(CH3)2NNH2* → N(CH3)2* + NH2* on Mo(110) precovered with 5.3 Br atoms/nm², supercell area of 1.12 nm² by r²SCAN+rVV10//rev-vdW-DF2 (remark: the same calculation in rev-vdW-DF2 missed its lab check on clean surfaces' barriers; the layer rearranges into a higher form than its reference, and a lower one may exist) → activation barrier from the adsorbed reactant 0.51 eV, energy of the transition state less that on the clean surface, both relative to the gas 0.79 eV
reaction Rh(acac)(cod)* → Rh(cyclo[CH2CH2CHCHCH2CHCHCH])(acac)* + H* on Rh(111) precovered with 4.5 C2H5 per nm², 1.57 nm² cell, acac: acetylacetonate, cod: 1,5-cyclooctadiene by r²SCAN+rVV10//rev-vdW-DF2 (remark: the same calculation in rev-vdW-DF2 missed its lab check on clean surfaces' barriers; the slab's lower magnetic state isn't used) → activation barrier from the adsorbed reactant 0.79 eV
elementary step CH3OH* + * → CH2OH* + H* on Ir(100) by r²SCAN+rVV10//rev-vdW-DF2 (remark: the same calculation in rev-vdW-DF2 missed its lab check) → activation barrier from the adsorbed reactant 0.48 eV, energy of the transition state relative to the gas-phase reactant -0.45 eV
RuCl2(CO)3(a) → RuCl(CO)3(a) + Cl(a) on Al-terminated RuAl(100) predosed to a coverage of 13.0 H atoms/nm², supercell area of 1.07 nm² by optB88-vdW//rev-vdW-DF2 (remark: the same calculation in rev-vdW-DF2 missed its lab check on clean surfaces' barriers; the layer rearranges into a higher form than its reference, and a lower one may exist; it may split as it lands) → activation barrier from the adsorbed reactant 0.21 eV
conversion of adsorbed HCOOH to adsorbed HCOO plus adsorbed hydrogen on Ru(10-15) covered beforehand by 2.2 TMM per nm², 1.35 nm² cell, tmm: trimethylenemethane by RPBE//rev-vdW-DF2 (remark: the layer rearranges into a lower form than its reference; an adsorbed state may be short-lived; the layer has a lower arrangement that the search missed; the barrier may be too high, as the path starts above the reactants' lowest state; counts from the reactant's rearranged layer; the top may be too high, as its layer is in a higher form than the reactant's; the search may have missed a lower arrangement of the layer) → activation barrier from the adsorbed reactant 0.43 eV
Cl loss from adsorbed NiCl2 to give NiCl* and Cl* on the Al/Ni termination of NiAl(110) after preadsorption of 3.2 CH3CH(CH2)CH3/nm², supercell area of 0.94 nm² by rev-vdW-DF2 (remark: this method missed its lab check on clean surfaces' barriers; it may split as it lands) → activation barrier from the adsorbed reactant 0.40 eV
reaction Cu(iPr-amd)* → Cu(CH3CH(CH3)NC(CH2)NCH(CH3)CH3)* + H* on Al/Cu-terminated η2-CuAl(001) (axes b < c < a), iPr-amd: N,N'-diisopropylacetamidinate by optB88-vdW//rev-vdW-DF2 (remark: the same calculation in rev-vdW-DF2 missed its lab check) → activation barrier from the adsorbed reactant 1.24 eV, energy of the transition state relative to the gas-phase reactant -3.20 eV